CaS$_4$Ti$_2$ (space group #12) was studied in DFT-PBEsol, where its formation energy per atom equals -1.66 eV/atom.
CuAu-ordered InGaSb2 (space group P-4m2) was studied in DFT-PBE, where its formation energy per atom equals -0.12 eV/atom.
Within DFT-PBEsol, bismutocolumbite (bismuth niobate) (remark: doubtful: it includes the strain energy of another functional's geometry) is found to have a formation energy per atom of -2.07 eV/atom.
Within DFT (LDA), Ga4S3Se3 (space group P2/m) is found to have a formation energy per atom of -0.59 eV/atom.
MoSe$_3$TaTe (space group #156) was studied in optB88-vdW, where its formation energy per atom equals -0.56 eV/atom.
Within r²SCAN+rVV10, B$_4$CoFe$_3$ (space group #6) (remark: doubtful: it includes the strain energy of another functional's geometry) is found to have a formation energy per atom of -0.24 eV/atom.
Within vdW-DF-cx, GeSe$_2$Sn (space group #36) is found to have a formation energy per atom of -0.40 eV/atom.
Within DFT-PBE, GeMgSSe (space group #160) is found to have a formation energy per atom of -0.73 eV/atom.